Relaxed structures from a DFT study of an O vacancy near the interface of HfO2/SiO2 on Si0.75Ge0.25(001) strained to Si

They can include metastable forms and reference structures, such as a clean host or a free molecule. Learned potentials proposed many of the starting structures, and made any amorphous part.

A reaction's end (Ge22H6Hf33O130Si100), relaxed in r2SCAN:
291
Lattice="10.8885 0 0 0 10.8885 0 1.0626 -0.3853 38.1647" pbc="T T T"
O 2.845 2.765 0.088
O 8.313 8.135 0.133
Si 4.051 3.862 0.223
Si 9.479 9.271 0.198
Si 1.596 1.749 0.329
Si 2.002 7.059 0.291
Si 4.074 9.39 0.28
Si 7.207 6.98 0.4
Si 7.506 1.802 0.485
Si 9.146 3.572 0.485
Ge 2.83 0.057 1.542
Si 0.247 8.139 1.497
Si 8.519 0.052 1.634
Si 5.681 2.774 1.608
Si 3.074 5.507 1.637
Ge 5.591 8.18 1.63
Ge 8.306 5.389 1.733
Ge 0.069 2.754 1.766
Si 4.298 1.375 2.937
Ge 1.561 4.212 2.994
Si 9.812 6.79 2.959
Si 1.523 9.521 2.969
Ge 7.023 9.614 2.967
Si 6.919 4.09 3.134
Si 4.338 6.806 3.109
Si 9.769 1.292 3.175
Ge 8.406 8.16 4.345
Si 5.617 0.041 4.371
Ge 2.935 2.736 4.354
Si 8.349 2.712 4.428
Si 0.206 5.508 4.432
Si 2.914 8.199 4.369
Si 5.654 5.472 4.513
Si 0.261 10.842 4.469
Si 1.592 1.367 5.8
Si 6.979 1.365 5.754
Si 4.261 4.103 5.783
Si 9.74 4.096 5.777
Si 7.045 6.83 5.821
Si 1.57 6.852 5.756
Si 4.289 9.547 5.766
Si 9.744 9.518 5.773
Ge 8.359 0 7.137
Ge 5.613 2.715 7.144
Si 2.97 0.042 7.163
Si 0.214 2.732 7.157
Ge 2.909 5.479 7.161
Si 8.415 5.473 7.168
Ge 11.071 8.146 7.17
Si 5.661 8.194 7.164
Si 9.74 1.371 8.523
Ge 7.003 4.119 8.534
Si 4.32 6.817 8.544
Ge 1.572 9.568 8.538
Si 4.295 1.368 8.588
Si 1.549 4.101 8.55
Si 9.727 6.797 8.6
Si 7.012 9.532 8.563
Si 5.693 0.024 9.935
Si 11.042 0.005 9.908
Ge 8.358 2.698 9.945
Si 2.953 2.79 9.907
Si 11.097 5.442 9.949
Si 5.64 5.465 9.941
Si 8.364 8.181 9.948
Ge 2.962 8.173 9.95
Si 1.554 1.395 11.141
Si 9.701 4.106 11.285
Si 1.563 6.803 11.322
Si 6.99 6.82 11.294
Si 9.699 9.55 11.35
Si 4.373 9.555 11.287
Si 7.003 1.342 11.397
Si 4.324 4.109 11.358
Ge 2.961 0.099 12.512
Ge 11.048 2.654 12.554
Si 2.986 5.529 12.69
Ge 8.338 5.462 12.703
Ge 5.678 8.178 12.748
Si 11.095 8.18 12.673
Si 8.337 -0.021 12.8
Si 5.673 2.727 12.777
Ge 1.573 4.072 13.87
Si 1.648 9.581 13.874
Si 4.287 1.325 14.082
Si 9.765 1.311 14.087
Si 9.746 6.852 14.074
Si 7.008 4.083 14.191
Si 4.238 6.891 14.19
Ge 7.032 9.514 14.339
Si 2.625 2.49 15.22
Si 10.967 5.25 15.225
Si 0.541 0.15 15.302
Si 8.766 2.986 15.366
Si 3.257 8.752 15.354
Si 5.052 10.401 15.396
Si 5.838 5.734 15.455
Si 8.241 7.824 15.618
O 1.559 1.358 15.731
O 9.874 4.136 15.794
O 7.035 6.758 15.91
H 0.837 5.868 16.335
O 3.027 3.3 16.565
O 11.187 10.214 16.705
H 5.296 -0.073 16.812
O 8.35 2.295 16.785
O 2.488 8.64 16.832
O 5.113 5.365 16.876
O 8.875 8.078 17.117
Si 1.265 9.324 17.683
Si 2.528 3.343 18.105
O 6.594 3.614 18.1
O 9.939 5.861 18.131
O 0.988 3.928 18.193
Si 8.112 2.96 18.26
Si 5.31 4.583 18.271
Si 9.766 7.461 18.341
O 11.219 8.174 18.335
H 5.697 8.584 18.64
O 2.609 1.855 18.706
Si 10.328 4.363 18.698
O 3.822 4.126 18.77
O 1.913 10.221 18.861
O 7.802 1.77 19.298
H 5.498 7.119 19.293
O 5.354 8.105 19.404
O 5.849 5.578 19.461
Si 2.014 0.73 19.687
O 8.998 7.749 19.764
O 11.394 1.249 20.045
O 6.648 10.329 20.145
O 10.532 4.535 20.29
Si 7.584 0.717 20.5
O 9.109 0.214 20.786
O 2.887 0.573 21.028
Si 6.343 5.169 20.989
O 7.788 4.496 21.181
Si 10.404 1.016 21.278
Hf 5.95 8.884 21.332
Si 9.154 7.991 21.369
O 5.247 4.118 21.585
O 6.336 6.64 21.673
O 3.278 5.774 21.815
O 10.33 8.922 21.791
O 7.07 1.392 21.863
Hf 9.666 4.442 21.999
O 10.043 2.398 22.125
O 7.783 8.58 22.118
O 9.259 6.562 22.194
O 4.192 8.252 22.164
O 2.802 3.15 22.316
O 1.579 7.715 22.284
Si 3.858 4.355 22.352
O 11.114 0.271 22.523
Si 3.03 7.187 22.551
O 5.323 10.365 22.698
Hf 3.133 1.014 22.953
O 11.269 4.823 23.279
Hf 0.691 9.217 23.293
Hf 7.53 6.646 23.48
O 2.574 9.953 23.474
Hf 6.529 0.881 23.695
O 4.855 1.996 23.76
O 1.594 1.81 23.933
O 3.812 4.593 24.007
O 6.448 5.001 23.969
O 8.832 4.856 24.093
Hf 10.432 1.527 24.156
O 8.409 1.975 24.215
O 3.327 7.177 24.224
Hf 1.821 3.827 24.328
O 5.874 7.595 24.26
Hf 4.457 9.185 24.254
O 11.449 7.807 24.812
Hf 10.405 6.019 24.886
O 8.715 7.442 24.93
O 10.62 10.574 24.9
O 6.233 10.135 25.013
O 3.721 0.34 25.223
Hf 7.489 3.602 25.178
Hf 5.021 5.905 25.155
O 10.977 3.084 25.422
O 1.355 5.472 25.621
O 6.544 1.666 25.705
Hf 4.51 2.201 25.894
O 2.69 3.023 26.07
O 5.573 4.007 26.094
Hf 2.145 7.306 26.162
O 3.698 8.767 26.164
O 6.694 6.246 26.492
O 3.741 6.01 26.676
O 8.585 9.75 26.681
O 9.759 5.976 26.759
Hf 6.802 -0.258 26.891
Hf 8.282 7.568 26.93
Hf 10.506 10.398 26.95
O 1.441 0.763 27.001
O 1.266 9.102 27.024
Hf 3.009 10.457 27.048
O 7.98 3.737 27.071
O 9.912 1.435 27.18
Hf 0.927 2.704 27.317
O 4.673 0.875 27.52
O 6.464 8.809 27.703
Hf 6.495 4.897 28.059
O 1.928 6.887 28.231
O 9.963 7.927 28.168
O 7.253 1.108 28.338
O 10.372 3.895 28.359
Hf 8.862 2.47 28.53
O 2.222 3.779 28.488
O 4.889 3.645 28.612
Hf 3.362 5.459 28.655
O 8.01 6.155 28.714
Hf 9.94 5.838 28.903
O 5.21 6.372 29.009
O 2.762 9.699 29.015
O 10.605 10.316 29.035
Hf 0.823 8.494 29.13
Hf 5.583 1.851 29.358
O 0.912 1.849 29.508
Hf 5.75 8.318 29.539
O 7.285 3.443 29.561
O 5.394 10.47 29.826
O 3.714 1.487 30.059
O 11.049 6.924 30.271
O 9.263 1.858 30.428
Hf 2.346 2.951 30.361
O 2.895 5.097 30.545
O 7.368 8.198 30.517
Hf 10.887 0.473 30.741
Hf 3.583 10.341 30.672
O 9.524 4.645 30.894
O 4.386 8.45 31.042
O 0.919 9.344 31.041
O 5.839 2.482 31.396
Hf 7.915 3.222 31.547
O 1.934 0.839 31.763
O 1.042 3.67 31.812
Si 10.562 4.486 32.111
Si 7.697 8.391 32.087
O 3.489 3.362 32.232
O 7.061 4.909 32.225
Hf 11.151 7.851 32.291
O 9.869 0.072 32.434
O 2.378 7.194 32.417
O 9.158 7.83 32.355
O 7.447 9.936 32.468
Hf 2.499 5.165 32.615
Si 4.821 2.582 32.67
O 7.797 1.689 32.79
O 11.219 5.797 32.778
O 6.487 7.572 32.901
O 3.201 9.82 32.858
Si 8.396 0.227 33.077
Si 2.738 0.458 33.148
O 4.25 1.101 33.052
O 4.712 5.925 33.095
Hf 4.042 7.933 33.109
O 9.744 3.568 33.213
Si 6.361 5.92 33.237
O 5.431 3.304 34.003
O 11.187 8.703 34.086
O 1.915 0.763 34.468
O 2.424 5.171 34.58
O 8.252 0.044 34.702
O 7.174 5.824 34.652
Si 9.966 3.417 34.872
O 3.405 7.587 34.971
O 11.494 2.869 35.212
O 8.777 2.488 35.417
O 9.626 4.896 35.417
O 9.249 7.453 35.396
O 3.476 2.529 35.486
Si 5.104 2.782 35.528
Si 10.749 8.121 35.515
Si 1.944 1.948 35.583
Si 8.478 6.044 35.608
Si 2.429 6.426 35.595
Si 7.794 1.22 35.709
O 6.181 1.548 35.667
O 11.811 6.958 35.884
O 5.441 3.777 36.781
O 10.808 9.197 36.766
O 1.85 1.26 37.05
O 2.841 5.853 37.067
O 7.865 5.97 37.113
O 8.116 0.755 37.215
H 5.791 9.58 37.241
H 10.713 3.627 37.336
O 4.021 7.908 37.97

A reaction's end (Ge22H6Hf33O130Si100), relaxed in r2SCAN:
291
Lattice="10.8885 0 0 0 10.8885 0 1.0626 -0.3853 38.1647" pbc="T T T"
O 2.834 2.772 0.089
O 8.3 8.144 0.134
Si 4.043 3.866 0.225
Si 9.472 9.273 0.2
Si 1.586 1.754 0.329
Si 1.992 7.06 0.291
Si 4.06 9.397 0.287
Si 7.198 6.984 0.401
Si 7.497 1.806 0.485
Si 9.135 3.578 0.489
Si 0.236 8.139 1.502
Ge 2.816 0.064 1.55
Si 8.508 0.056 1.637
Si 5.669 2.776 1.611
Si 3.062 5.511 1.641
Ge 5.579 8.184 1.632
Ge 8.293 5.395 1.739
Ge 0.058 2.758 1.768
Si 4.284 1.383 2.946
Ge 1.546 4.218 3.001
Si 9.797 6.796 2.969
Si 1.507 9.527 2.976
Ge 7.009 9.62 2.973
Si 6.903 4.097 3.139
Si 4.323 6.813 3.115
Si 9.754 1.3 3.18
Si 5.602 0.047 4.381
Ge 2.92 2.744 4.365
Si 8.332 2.72 4.434
Si 0.189 5.513 4.443
Si 2.899 8.206 4.377
Ge 8.39 8.167 4.355
Si 0.245 -0.039 4.476
Si 5.637 5.479 4.52
Si 1.574 1.375 5.812
Si 6.961 1.376 5.764
Si 4.244 4.115 5.795
Si 9.718 4.103 5.79
Si 7.027 6.838 5.832
Si 1.552 6.862 5.765
Si 9.727 9.528 5.784
Si 4.271 9.556 5.778
Ge 8.341 0.011 7.148
Si 2.951 0.05 7.178
Ge 5.596 2.727 7.157
Si 11.081 2.739 7.171
Ge 2.89 5.491 7.173
Si 8.392 5.481 7.183
Si 5.641 8.202 7.176
Ge 11.055 8.157 7.183
Si 9.72 1.376 8.542
Si 4.274 1.382 8.6
Si 1.523 4.115 8.56
Ge 6.979 4.13 8.558
Si 4.298 6.83 8.56
Si 9.706 6.809 8.612
Si 6.991 9.546 8.574
Ge 1.553 9.577 8.559
Si 5.673 0.041 9.947
Si 11.019 0.009 9.934
Si 2.923 2.802 9.916
Ge 8.342 2.71 9.964
Si 5.605 5.476 9.965
Si 11.076 5.458 9.965
Ge 2.946 8.186 9.975
Si 8.342 8.193 9.957
Si 1.53 1.409 11.159
Si 9.684 4.121 11.305
Si 1.542 6.815 11.347
Si 6.963 6.841 11.301
Si 4.354 9.58 11.306
Si 6.983 1.355 11.414
Si 4.273 4.123 11.381
Si 9.677 9.546 11.376
Ge 2.941 0.124 12.534
Ge 11.036 2.673 12.581
Si 2.936 5.537 12.74
Ge 8.309 5.484 12.705
Si 11.079 8.18 12.711
Si 8.32 -0.013 12.817
Si 5.631 2.74 12.776
Ge 5.665 8.206 12.763
Ge 1.521 4.082 13.95
Si 1.621 9.615 13.897
Si 4.268 1.348 14.111
Si 9.742 1.331 14.099
Si 9.726 6.831 14.103
Si 6.944 4.122 14.168
Si 4.21 6.931 14.196
Ge 7.02 9.536 14.369
Si 0.533 0.201 15.33
Si 2.632 2.524 15.286
Si 8.626 2.951 15.345
Si 10.834 5.17 15.308
Si 3.234 8.782 15.37
Si 5.036 10.424 15.423
Si 5.817 5.794 15.459
Si 8.253 7.843 15.635
O 1.561 1.391 15.79
O 9.724 4.064 15.891
O 7.055 6.77 15.889
H 0.702 5.797 16.408
O 7.979 2.118 16.62
O 3.054 3.333 16.633
O 11.173 10.263 16.731
H 5.274 -0.041 16.834
O 2.447 8.646 16.837
O 5.119 5.484 16.902
O 8.915 8.056 17.131
O 5.739 3.111 17.734
Si 1.278 9.397 17.701
Si 7.23 2.553 17.981
Si 2.619 3.428 18.185
Si 5.187 4.567 18.216
O 1.17 4.129 18.315
O 10.078 5.945 18.297
H 7.951 3.749 18.437
Si 9.787 7.55 18.405
O 11.214 8.31 18.432
O 2.72 1.965 18.823
O 2.014 10.314 18.811
O 3.721 4.401 18.868
O 7.19 1.412 19.085
H 8.981 3.569 19.249
Si 10.895 4.838 19.16
O 6.174 5.194 19.333
Si 2.105 0.771 19.716
O 9.848 3.656 19.692
O 8.968 7.788 19.803
O 0.601 1.259 20.073
O 6.691 10.006 20.187
Si 7.471 0.535 20.416
O 9.095 0.419 20.522
O 11.258 5.364 20.621
Si 6.439 5.103 20.933
O 2.968 0.549 21.054
Si 10.386 1.093 21.215
O 7.891 4.574 21.361
Si 9.209 8.01 21.396
O 6.358 6.629 21.514
Hf 5.991 8.748 21.513
O 5.295 4.13 21.576
O 10.368 8.995 21.711
O 7.027 1.21 21.801
Hf 9.896 4.533 21.843
O 3.272 5.749 21.822
O 4.116 8.229 22.026
O 10.122 2.475 22.101
O 9.379 6.596 22.233
O 7.86 8.523 22.241
O 2.872 3.124 22.32
Si 3.904 4.353 22.344
O 1.531 7.692 22.323
O 10.978 0.285 22.495
Si 2.994 7.172 22.523
O 5.367 10.272 22.744
Hf 3.178 1.019 22.969
O 11.329 4.795 23.313
Hf 0.68 9.24 23.283
Hf 7.609 6.558 23.41
O 2.57 9.949 23.459
Hf 6.575 0.821 23.706
O 4.922 1.96 23.762
O 1.606 1.794 23.89
O 3.854 4.588 24.002
O 6.477 4.976 23.958
Hf 10.441 1.547 24.117
O 8.408 1.935 24.145
O 8.893 4.825 24.063
O 5.88 7.58 24.091
O 3.34 7.197 24.2
Hf 1.869 3.808 24.34
Hf 4.431 9.172 24.278
O 11.446 7.817 24.814
Hf 10.432 6.007 24.87
O 8.696 7.385 24.906
O 10.653 10.594 24.888
O 6.222 10.106 25.05
Hf 7.533 3.584 25.127
Hf 5.056 5.918 25.12
O 3.733 0.325 25.21
O 11.016 3.065 25.423
O 1.384 5.466 25.623
O 6.597 1.639 25.709
Hf 4.566 2.191 25.9
O 2.734 2.991 26.065
O 5.613 4 26.067
Hf 2.155 7.298 26.153
O 3.726 8.751 26.183
O 6.682 6.274 26.467
O 3.768 6.002 26.646
O 9.788 5.977 26.747
O 8.613 9.735 26.655
Hf 6.832 -0.272 26.909
Hf 8.301 7.556 26.91
Hf 10.529 10.398 26.933
O 1.464 0.755 27.004
O 8.006 3.737 27.033
O 1.288 9.101 27.017
Hf 3.028 10.454 27.054
O 9.928 1.431 27.18
Hf 0.946 2.694 27.315
O 4.702 0.857 27.511
O 6.503 8.796 27.715
Hf 6.509 4.886 28.013
O 1.952 6.885 28.22
O 9.981 7.921 28.162
O 7.276 1.104 28.347
O 10.391 3.896 28.351
Hf 8.877 2.478 28.516
O 2.243 3.774 28.475
O 4.911 3.624 28.568
Hf 3.38 5.455 28.633
O 8.022 6.149 28.677
Hf 9.954 5.839 28.892
O 5.228 6.357 28.993
O 2.776 9.7 29.016
O 10.622 10.314 29.022
Hf 0.835 8.492 29.125
Hf 5.604 1.851 29.353
O 0.93 1.848 29.498
O 7.298 3.45 29.542
Hf 5.77 8.296 29.537
O 5.415 10.461 29.818
O 3.733 1.487 30.049
O 11.066 6.92 30.263
O 9.28 1.867 30.415
Hf 2.362 2.95 30.352
O 2.923 5.091 30.529
O 7.383 8.174 30.521
Hf 10.899 0.473 30.729
Hf 3.611 10.34 30.668
O 9.533 4.652 30.885
O 4.404 8.445 31.038
O 0.92 9.344 31.035
O 5.848 2.495 31.387
Hf 7.927 3.229 31.533
O 1.948 0.841 31.753
O 1.054 3.678 31.795
Si 10.574 4.49 32.101
Si 7.709 8.387 32.089
O 3.496 3.361 32.228
O 7.074 4.913 32.222
Hf 11.162 7.854 32.289
O 9.88 0.078 32.424
O 2.39 7.197 32.409
O 9.17 7.828 32.359
O 7.461 9.936 32.456
Hf 2.511 5.169 32.602
Si 4.832 2.587 32.665
O 7.806 1.692 32.771
O 11.231 5.799 32.771
O 3.215 9.822 32.85
O 6.498 7.575 32.908
O 4.265 1.102 33.04
Si 8.406 0.232 33.065
Si 2.751 0.461 33.139
O 4.722 5.926 33.087
Hf 4.054 7.934 33.106
O 9.757 3.571 33.203
Si 6.372 5.92 33.236
O 5.437 3.308 34
O 11.194 8.706 34.084
O 1.926 0.766 34.458
O 2.435 5.175 34.568
O 8.256 0.051 34.691
O 7.18 5.82 34.652
Si 9.974 3.42 34.863
O 3.414 7.588 34.967
O 11.501 2.87 35.206
O 8.782 2.492 35.405
O 9.633 4.898 35.411
O 9.254 7.453 35.395
O 3.482 2.529 35.482
Si 5.108 2.785 35.525
Si 10.754 8.121 35.514
Si 1.95 1.948 35.578
Si 8.484 6.044 35.607
Si 2.436 6.426 35.589
Si 7.8 1.225 35.702
O 6.187 1.553 35.661
O 11.817 6.958 35.877
O 5.439 3.777 36.783
O 10.81 9.194 36.768
O 1.85 1.262 37.044
O 2.843 5.856 37.063
O 7.87 5.97 37.112
O 8.121 0.763 37.209
H 5.776 9.588 37.248
H 10.699 3.631 37.338
O 4.006 7.916 37.975

A reaction's end (Ge22H6Hf33O130Si100), relaxed in HSE06:
291
Lattice="10.8885 0 0 0 10.8885 0 1.0626 -0.3853 38.1647" pbc="T T T"
O 2.84 2.776 0.105
Si 4.046 3.868 0.237
O 8.311 8.15 0.153
Si 9.478 9.279 0.214
Si 1.597 1.755 0.347
Si 2.001 7.078 0.302
Si 4.066 9.408 0.297
Si 7.205 6.996 0.416
Si 7.498 1.813 0.51
Si 9.132 3.58 0.511
Si 0.246 8.153 1.514
Ge 2.828 0.072 1.567
Si 8.517 0.063 1.648
Si 5.674 2.789 1.628
Si 3.071 5.523 1.644
Ge 5.585 8.196 1.644
Ge 0.064 2.768 1.778
Ge 8.301 5.405 1.753
Si 4.294 1.394 2.958
Ge 1.555 4.233 3.005
Si 9.81 6.808 2.974
Si 1.515 9.539 2.988
Ge 7.017 9.633 2.982
Si 4.332 6.821 3.123
Si 9.763 1.308 3.189
Si 6.909 4.109 3.151
Si 5.613 0.063 4.387
Si 8.344 2.734 4.438
Ge 2.93 2.76 4.369
Si 0.2 5.529 4.446
Si 2.911 8.22 4.38
Ge 8.403 8.18 4.358
Si 0.257 -0.025 4.485
Si 5.648 5.494 4.529
Si 1.586 1.393 5.816
Si 6.973 1.392 5.765
Si 4.255 4.13 5.798
Si 9.731 4.121 5.789
Si 1.563 6.878 5.764
Si 7.04 6.854 5.835
Si 9.739 9.543 5.786
Si 4.283 9.572 5.778
Ge 8.355 0.03 7.147
Si 2.967 0.07 7.175
Ge 5.612 2.745 7.158
Si 0.207 2.762 7.167
Ge 2.902 5.509 7.171
Si 8.409 5.5 7.181
Si 5.657 8.222 7.173
Ge 11.069 8.175 7.183
Si 9.735 1.403 8.532
Si 4.289 1.4 8.6
Si 1.537 4.136 8.559
Ge 6.999 4.15 8.555
Si 4.315 6.85 8.55
Si 9.72 6.828 8.612
Ge 1.569 9.599 8.554
Si 7.005 9.564 8.572
Si 11.034 0.041 9.916
Si 5.693 0.062 9.942
Si 2.941 2.826 9.909
Ge 8.364 2.732 9.964
Si 5.624 5.5 9.951
Si 11.093 5.48 9.962
Ge 2.967 8.207 9.964
Si 8.357 8.215 9.953
Si 1.544 1.435 11.144
Si 9.706 4.147 11.305
Si 1.562 6.84 11.335
Si 6.977 6.857 11.291
Si 4.377 9.598 11.296
Si 7 1.379 11.41
Si 4.3 4.147 11.366
Si 9.691 9.588 11.353
Ge 2.96 0.149 12.508
Ge 11.063 2.699 12.578
Ge 8.315 5.498 12.7
Si 2.972 5.566 12.717
Si 11.098 8.23 12.67
Si 8.343 0.021 12.811
Si 5.65 2.766 12.769
Ge 5.687 8.227 12.755
Ge 1.572 4.109 13.93
Si 1.64 9.646 13.872
Si 9.735 6.899 14.042
Si 4.281 1.367 14.085
Si 9.758 1.372 14.098
Si 6.963 4.127 14.18
Si 4.232 6.951 14.188
Ge 7.038 9.564 14.353
Si 10.876 5.261 15.21
Si 0.553 0.235 15.3
Si 2.666 2.542 15.285
Si 3.251 8.807 15.339
Si 8.676 3 15.374
Si 5.844 5.81 15.448
Si 5.048 10.446 15.394
Si 8.271 7.872 15.612
O 1.582 1.419 15.774
O 9.746 4.183 15.751
O 7.081 6.793 15.844
H 0.723 5.887 16.324
O 3.146 3.319 16.63
O 8.166 2.217 16.716
O 11.174 10.276 16.685
H 5.281 -0.02 16.804
O 2.462 8.68 16.806
O 5.18 5.503 16.909
O 8.925 8.071 17.112
O 5.975 3.167 17.691
Si 1.272 9.408 17.653
Si 7.408 2.536 18.11
Si 2.719 3.545 18.169
Si 5.354 4.563 18.196
O 10.065 5.925 18.206
O 1.509 4.592 18.307
O 10.23 3.231 18.362
Si 9.806 7.52 18.361
O 11.223 8.309 18.388
O 2.49 2.096 18.82
H 10.662 2.462 18.755
Si 10.868 4.65 18.815
O 1.984 10.365 18.753
O 3.943 4.283 18.905
O 7.132 1.201 18.967
H 8.058 3.51 18.963
O 6.273 5.239 19.343
Si 2.01 0.816 19.659
O 9.011 7.745 19.783
O 11.35 1.2 20.021
O 6.616 9.895 20.171
Si 7.393 0.43 20.353
O 10.812 4.787 20.412
O 9.015 0.293 20.524
Si 6.44 5.065 20.94
O 2.866 0.607 21
Si 10.288 0.993 21.203
O 7.852 4.468 21.401
Si 9.189 7.957 21.378
Hf 5.956 8.675 21.522
O 5.264 4.123 21.566
O 6.36 6.574 21.559
O 6.958 1.137 21.733
O 10.339 8.936 21.748
O 3.217 5.721 21.833
O 10.012 2.399 22.03
Hf 9.778 4.45 21.987
O 4.079 8.187 22.02
O 9.342 6.546 22.221
O 7.843 8.477 22.224
O 2.851 3.117 22.337
Si 3.884 4.342 22.344
O 1.498 7.648 22.343
O 10.932 0.243 22.485
Si 2.965 7.144 22.539
O 5.341 10.225 22.739
Hf 3.128 1.005 22.916
O 11.3 4.783 23.328
Hf 0.658 9.208 23.294
Hf 7.589 6.563 23.442
O 2.547 9.937 23.425
Hf 6.546 0.798 23.654
O 4.876 1.908 23.73
O 1.562 1.779 23.848
O 3.842 4.574 24.001
O 6.465 4.968 23.984
Hf 10.415 1.512 24.106
O 8.381 1.925 24.124
O 8.868 4.816 24.109
O 5.857 7.57 24.102
O 3.322 7.184 24.209
Hf 1.849 3.786 24.34
Hf 4.4 9.17 24.286
O 11.435 7.802 24.836
Hf 10.419 5.997 24.901
O 8.695 7.378 24.926
O 10.638 10.585 24.895
O 6.199 10.111 25.039
Hf 5.036 5.897 25.133
O 3.696 0.289 25.218
Hf 7.49 3.561 25.151
O 11.002 3.026 25.414
O 1.369 5.447 25.63
O 6.566 1.633 25.669
Hf 4.534 2.153 25.86
O 2.708 2.963 26.047
O 5.578 3.974 26.079
Hf 2.144 7.281 26.174
O 3.698 8.74 26.192
O 6.667 6.259 26.478
O 3.751 5.992 26.659
O 8.601 9.731 26.661
O 9.776 5.972 26.771
Hf 8.288 7.548 26.931
Hf 6.819 10.614 26.895
O 1.447 0.743 27.021
O 7.973 3.724 27.048
O 1.272 9.092 27.035
Hf 10.518 10.395 26.951
Hf 3.008 10.439 27.073
O 9.917 1.425 27.196
Hf 0.926 2.68 27.322
O 4.683 0.865 27.498
O 6.497 8.801 27.719
Hf 6.496 4.888 28.035
O 1.94 6.875 28.229
O 9.963 7.908 28.178
O 7.248 1.111 28.327
O 10.371 3.886 28.355
Hf 8.858 2.47 28.529
O 2.232 3.757 28.475
O 4.9 3.652 28.617
Hf 3.373 5.44 28.648
O 8.008 6.147 28.69
Hf 9.941 5.832 28.908
O 5.21 6.37 29.001
O 2.763 9.692 29.035
O 10.61 10.302 29.027
Hf 0.821 8.482 29.136
Hf 5.587 1.852 29.356
O 0.911 1.843 29.516
Hf 5.763 8.308 29.547
O 7.288 3.441 29.557
O 5.398 10.464 29.809
O 3.721 1.485 30.051
O 11.054 6.909 30.269
O 9.254 1.845 30.418
Hf 2.347 2.946 30.361
O 2.89 5.076 30.532
O 7.373 8.196 30.534
Hf 10.882 0.461 30.74
Hf 3.604 10.344 30.682
O 9.535 4.624 30.911
O 0.889 9.333 31.042
O 4.409 8.461 31.052
O 5.845 2.475 31.397
Hf 7.918 3.217 31.55
O 1.939 0.823 31.759
O 1.056 3.663 31.82
Si 10.576 4.471 32.126
Si 7.71 8.388 32.099
O 3.502 3.362 32.222
O 7.07 4.899 32.245
Hf 11.156 7.841 32.304
O 9.874 0.08 32.437
O 2.396 7.189 32.415
O 9.168 7.824 32.355
O 7.465 9.93 32.486
Hf 2.512 5.164 32.618
Si 4.824 2.576 32.67
O 7.808 1.686 32.786
O 11.237 5.787 32.771
O 6.504 7.568 32.912
O 3.208 9.818 32.856
O 4.247 1.095 33.032
Si 8.407 0.229 33.089
Si 2.738 0.452 33.148
O 4.731 5.931 33.103
Hf 4.055 7.93 33.119
O 9.769 3.565 33.236
Si 6.379 5.919 33.252
O 5.424 3.287 34.008
O 11.184 8.695 34.093
O 1.921 0.767 34.466
O 2.439 5.189 34.578
O 8.26 0.052 34.711
O 7.188 5.827 34.665
Si 9.982 3.414 34.895
O 3.419 7.596 34.973
O 11.508 2.864 35.236
O 8.793 2.481 35.424
O 9.627 4.889 35.435
O 9.264 7.444 35.408
O 3.485 2.513 35.492
Si 5.108 2.772 35.539
Si 10.757 8.121 35.53
Si 1.954 1.936 35.599
Si 8.487 6.043 35.628
Si 2.444 6.438 35.602
Si 7.804 1.224 35.724
O 6.194 1.548 35.667
O 11.827 6.967 35.884
O 5.439 3.763 36.791
O 10.813 9.192 36.78
O 1.867 1.247 37.059
O 2.851 5.876 37.074
O 7.871 5.983 37.127
O 8.115 0.774 37.233
H 5.779 9.6 37.257
H 10.683 3.625 37.353
O 4.01 7.933 37.986
